First-principles data

TaS<sub>2</sub>, 2D slab, 2L, θ = 180°, S atop S | rev-vdW-DF2 | work function: 5.3 eV